With r2SCAN meta-GGA, we obtain for the (11-20) surface of HfZrCS (R3m) (10.1 Å film) a work function of 3.51 eV. With r2SCAN+rVV10, we obtain for a CaNiGa2(001) slab (Cmcm) (10.3 Å thick film) a work function of 4.22 eV.